At the HSE06 level, Ru on Al's site in amorphous AlN (mean over sites) (remark: this method failed its lab check in oxides; a learned potential made the glass) shows a trap level E<sub>t</sub> − E<sub>v</sub> (2+/1+) of 0.36 eV, a trap depth E<sub>c</sub> − E<sub>t</sub> (2+/1+) of 3.16 eV, a trap level E<sub>t</sub> − E<sub>v</sub> (1+/0) of 1.47 eV, a trap depth E<sub>c</sub> − E<sub>t</sub> (1+/0) of 2.05 eV, a trap level E<sub>t</sub> − E<sub>v</sub> (0/1-) of 2.38 eV and a trap depth E<sub>c</sub> − E<sub>t</sub> (0/1-) of 1.14 eV.

At the r²SCAN level, Ba8ZnIn2 in C2/m shows a Zn-site V<sub>zz</sub> of -1.83 ×10²¹ V/m², an asymmetry parameter of the electric field gradient at Zn of 0.60, a Zn quadrupolar coupling constant C<sub>Q</sub> (absolute value) of 5.41 MHz, a highest nuclear quadrupole resonance frequency of zinc of 1.53 MHz, an In-site V<sub>zz</sub> of -7.18 ×10²¹ V/m² and an asymmetry parameter of the electric field gradient at In of 0.60.

At the r2SCAN + SOC level, PtMn<sub>4</sub>Hf<sub>5</sub> in P4/mmm shows a magnetocrystalline anisotropy coefficient of 2.12 MJ/m³ and a magnetic anisotropy energy (MAE) of 1.1 meV per magnetic atom.

According to HSE06, H<sub>i</sub> in WO<sub>3</sub> glass (remark: this method failed its lab check; a learned potential made the glass; the carrier often lies away from the defect) has a σ of ε(+1/0) − E<sub>VBM</sub> over sites of 0.22 eV, a σ of ε(0/-1) − E<sub>VBM</sub> over sites of 0.18 eV and a σ of ε(+1/-1) − E<sub>VBM</sub> over sites of 0.17 eV.

According to r²SCAN, AuSb2As in Cm has an Au-site V<sub>zz</sub> of 9.98 ×10²¹ V/m², an asymmetry parameter of the electric field gradient at Au of 0.93, an Au quadrupolar coupling constant C<sub>Q</sub> (absolute value) of 132 MHz and a highest nuclear quadrupole resonance frequency of gold of 74.8 MHz.

At the r2SCAN+rVV10 with HSE06 band edges level, PbClF(001) deposited on Ge<sub>2</sub>As<sub>2</sub>Te<sub>5</sub>(0001) (remark: this method missed its lab check) shows a conduction band step from Ge<sub>2</sub>As<sub>2</sub>Te<sub>5</sub> to PbClF of 0.50 eV.

According to r2SCAN+rVV10, SnHgEuS<sub>4</sub> in Ama2 has a Hg quadrupolar coupling constant C<sub>Q</sub> (absolute value) of 266 MHz and a highest nuclear quadrupole resonance frequency of mercury of 143 MHz.

At the r²SCAN level, Ga<sub>2</sub>IrSr in Pmmn shows an Ir quadrupolar coupling constant C<sub>Q</sub> (absolute value) of 133 MHz and a highest nuclear quadrupole resonance frequency of iridium of 67.4 MHz.